DFT results

Compound & Case & Functional & Remark & Thermochemical threshold Eth(0 K) [eV] \\
\hline
gas-phase dissociative ionization e⁻ + GaMe2(SH) → GaMe(SH) + CH3⁺ + 2 e⁻ & - & PBE0-D3(BJ)//ωB97X-D3(BJ) & not checked against measurements & 13.08 \\
the gas-phase ion-pair formation e⁻ + MoCl(CO) → MoCl⁻ + CO⁺ + e⁻ & - & ωB97M-V//ωB97X-D3(BJ) & not checked against measurements; a ground state's spin is unsure & 14.43 \\
gas-phase ion-pair formation e⁻ + ZrF(NMe2)2 → ZrF(NMe2)⁺ + NMe2⁻ + e⁻ & - & PBE0-D3(BJ)//ωB97X-D3(BJ) & not checked against measurements & 9.62 \\
the gas-phase dissociative electron attachment e⁻ + SiClI3 → SiClI2⁻ + I & - & r²SCAN-D4//ωB97X-D3(BJ) & not checked against measurements & -0.21 \\
gas-phase dissociative ionization e⁻ + TiCp(OH) → TiCp + OH⁺ + 2 e⁻ & - & ωB97M-V//ωB97X-D3(BJ) & not checked against measurements; a ground state's spin is unsure & 18.49 \\
the gas-phase dissociative ionization e⁻ + InCl(NH3) → In(NH3) + Cl⁺ + 2 e⁻ & - & r²SCAN-D4//ωB97X-D3(BJ) & not checked against measurements & 17.61 \\
gas-phase DEA pathway of Ti(SiH3)Cl3 with TiCl3⁻ as the ionic fragment and SiH3 as the neutral fragment & - & PBE0-D3(BJ)//ωB97X-D3(BJ) & not checked against measurements & -0.42 \\
gas-phase ion-pair formation e⁻ + WOCl4(NCMe) → WCl4(NCMe)⁺ + O⁻ + e⁻ & NCMe: acetonitrile & ωB97M-V//ωB97X-D3(BJ) & not checked against measurements & 11.53 \\
electron-induced heterolytic cleavage RuCl2Br → RuCl2⁺ + Br⁻ in the gas phase & - & PBE0-D3(BJ)//ωB97X-D3(BJ) & not checked against measurements & 8.38 \\
electron-induced heterolytic cleavage PbF2 → PbF⁺ + F⁻ in the gas phase & - & B2GP-PLYP-D3(BJ)//ωB97X-D3(BJ) & not checked against measurements & 8.57 \\
gas-phase electron–SiCl3Br collision process yielding the SiCl2Br⁺ fragment ion, a neutral Cl atom and 2 free electrons & - & ωB97M-V//ωB97X-D3(BJ) & not checked against measurements & 12.35 \\
the gas-phase dissociative ionization e⁻ + WOBr2 → WOBr⁺ + Br + 2 e⁻ & - & ωB97M-V//ωB97X-D3(BJ) & not checked against measurements; a ground state's spin is unsure & 12.41 \\
gas-phase ion-pair formation e⁻ + HfCl(OMe)3 → HfCl(OMe)2⁺ + OCH3⁻ + e⁻ & - & PBE0-D3(BJ)//ωB97X-D3(BJ) & not checked against measurements & 10.09 \\
gas-phase dissociative ionization e⁻ + AsCl2(NHMe) → AsCl(NHMe) + Cl⁺ + 2 e⁻ & - & CCSD(T)//ωB97X-D3(BJ) & not checked against measurements & 16.22 \\
gas-phase ion-pair formation e⁻ + TiCl3(SMe) → TiCl2(SMe)⁺ (rearranged) + Cl⁻ + e⁻ & - & B2GP-PLYP-D3(BJ)//ωB97X-D3(BJ) & not checked against measurements & 8.61 \\
the gas-phase dissociative ionization e⁻ + ZrF3 → ZrF2 + F⁺ + 2 e⁻ & - & CCSD(T)//ωB97X-D3(BJ) & not checked against measurements; a ground state's spin is unsure & 24.30 \\
ionizing collision of an electron with a free VO(NH2) molecule producing V(NH2) + O⁺ + 2e & - & PBE0-D3(BJ)//ωB97X-D3(BJ) & not checked against measurements & 19.80 \\
the gas-phase dissociative electron attachment e⁻ + SOCl2 → SCl2⁻ + O & - & ωB97M-V//ωB97X-D3(BJ) & not checked against measurements & 2.36 \\
gas-phase dissociative ionization e⁻ + SiMe2(NEtMe) → SiMe(NEtMe) + CH3⁺ + 2 e⁻ & - & B2GP-PLYP-D3(BJ)//ωB97X-D3(BJ) & not checked against measurements & 11.80 \\
ionizing collision of an electron with a free CoBr2 molecule producing CoBr + Br⁺ + 2e & - & r²SCAN-D4//ωB97X-D3(BJ) & not checked against measurements & 15.56 \\
gas-phase DEA channel LaBr2(NH2) + e⁻ → LaBr2 + NH2⁻ & - & B2GP-PLYP-D3(BJ)//ωB97X-D3(BJ) & not checked against measurements & 3.48 \\
dissociative electron attachment to gas-phase NbO2Br yielding NbOBr⁻ + O & - & ωB97M-V//ωB97X-D3(BJ) & not checked against measurements & 4.89 \\
PCl2 + Br⁻ channel of DEA to gaseous PCl2Br & - & PBE0-D3(BJ)//ωB97X-D3(BJ) & not checked against measurements & -0.65 \\
the gas-phase ion-pair formation e⁻ + GeMe2(vinyl) → GeMe2⁺ + C2H3⁻ + e⁻ & - & r²SCAN-D4//ωB97X-D3(BJ) & not checked against measurements & 9.74 \\